Calculated properties

| Crystal | Space group | Method | Result |
|---|---|---|---|
| hexagonal Sc3Mg3Pd2Pt intermetallic | #189 | r2SCAN | absorption of a small sphere in water (400 to 700 nm) 25 μm²/μm³; absorption of a small sphere in water (700 to 1350 nm) 5.5 μm²/μm³ |
| tetragonal barium gadolinium scandium oxide BaGd2Sc2O7 | #136 | HSE06 | calculated band gap 5.2 eV |